Computed values

tetragonal HgAgNaSiTe$_4$ (space group I$\bar{4}$, tetragonal); HSE06; crystallographic density D$_x$: 5.399 g/cm^3; average distance from each atom to its closest neighbor: 2.666 Å; lattice constant a: 6.820 Å; c lattice constant: 11.51 Å; average nearest-neighbor distance at the 4-coordinate Hg site: 2.856 Å
trigonal ordered Mg$_{0.75}$Hg$_{0.25}$Se$_{0.5}$Te$_{0.5}$ (space group P3m1, trigonal); r2SCAN; crystallographic density D$_x$: 4.682 g/cm^3; average distance from each atom to its closest neighbor: 2.662 Å; lattice constant a: 4.423 Å; c lattice constant: 14.38 Å; average nearest-neighbor distance at the 4-coordinate Mg site: 2.692 Å
cubic Zn$_2$AgZr (space group Fm$\bar{3}$m, cubic); r2SCAN; crystallographic density D$_x$: 8.256 g/cm^3; average distance from each atom to its closest neighbor: 2.783 Å; lattice constant a: 6.426 Å; average nearest-neighbor distance at the 8-coordinate Zr site: 2.783 Å
rhombohedral AgZn$_2$B (space group R3m, rhombohedral); r2SCAN; crystallographic density D$_x$: 7.728 g/cm^3; average distance from each atom to its closest neighbor: 2.377 Å; lattice constant a: 2.869 Å; c lattice constant: 22.56 Å; average nearest-neighbor distance at the 3-coordinate Zn site: 2.248 Å
tetragonal Cu$_2$RhMg$_3$ (space group P4/mmm, tetragonal); r2SCAN; crystallographic density D$_x$: 5.564 g/cm^3; average distance from each atom to its closest neighbor: 2.685 Å; lattice constant a: 3.117 Å; c lattice constant: 9.306 Å; average nearest-neighbor distance at the 14-coordinate Rh site: 2.846 Å
tetragonal Mg$_5$O$_2$Te$_3$ (space group I$\bar{4}$m2, tetragonal); r2SCAN; crystallographic density D$_x$: 3.953 g/cm^3; average distance from each atom to its closest neighbor: 2.428 Å; lattice constant a: 4.036 Å; c lattice constant: 27.66 Å; average nearest-neighbor distance at the 4-coordinate O site: 2.145 Å
hexagonal Hf$_4$AsGeN$_2$ (space group P$\bar{6}$m2, hexagonal); r2SCAN; crystallographic density D$_x$: 12.11 g/cm^3; average distance from each atom to its closest neighbor: 2.391 Å; lattice constant a: 3.343 Å; c lattice constant: 12.60 Å; average nearest-neighbor distance at the 12-coordinate As site: 3.014 Å
rhombohedral In$_2$ScLaO$_6$ (space group R$\bar{3}$, rhombohedral); r2SCAN; crystallographic density D$_x$: 5.586 g/cm^3; average distance from each atom to its closest neighbor: 2.151 Å; lattice constant a: 5.529 Å; c lattice constant: 17.16 Å; average nearest-neighbor distance at the 6-coordinate Sc site: 2.141 Å
W2MoPd (space group P4/mmm); r2SCAN; crystallographic density D$_x$: 15.19 g/cm^3; average distance from each atom to its closest neighbor: 2.725 Å; lattice constant a: 3.272 Å; c lattice constant: 5.821 Å; average nearest-neighbor distance at the 14-coordinate W site: 2.912 Å
tetragonal Nb$_2$V (space group I4/mmm, tetragonal); r2SCAN; crystallographic density D$_x$: 7.958 g/cm^3; average distance from each atom to its closest neighbor: 2.739 Å; lattice constant a: 3.191 Å; c lattice constant: 9.704 Å; average nearest-neighbor distance at the 14-coordinate Nb site: 2.967 Å
SrY2O4 (space group Cmcm); r2SCAN; crystallographic density D$_x$: 5.258 g/cm^3; average distance from each atom to its closest neighbor: 2.278 Å; lattice constant a: 3.363 Å; length of lattice vector b: 11.15 Å; c lattice constant: 11.10 Å; average nearest-neighbor distance at the 6-coordinate Y site: 2.301 Å [observed: SrY2O4 (Pnma): density 5.28 g/cm³ (ceramic, 298 K, bulk density of sintered sample, 98.8% dense)]
In3PAsSb (space group P3m1); r2SCAN; crystallographic density D$_x$: 5.328 g/cm^3; average distance from each atom to its closest neighbor: 2.636 Å; lattice constant a: 4.376 Å; c lattice constant: 10.75 Å; average nearest-neighbor distance at the 4-coordinate In site: 2.685 Å